At the DFT (r2SCAN) level, a two-dimensional (2D) nanosheet of SiAs₂ (silicon diarsenide) shows an ionization potential (IP) of 5.59 eV.